Computed values

According to Stillinger-Weber (force field), HgS₂Zn (I4̄2d) has an incompressibility of 75 GPa.